Simulation summary

Hf6NZr2 (space group P-3m1, trigonal) / PBEsol, quasi-harmonic to first order / mean linear thermal expansivity at room temperature calculated with the PBEsol functional: 6.4 ×10⁻⁶ K⁻¹ / mean linear CTE (300–1000 K, PBEsol): 6.8 ×10⁻⁶ K⁻¹ / GGA-PBEsol mean Grüneisen coefficient at room temperature: 1.18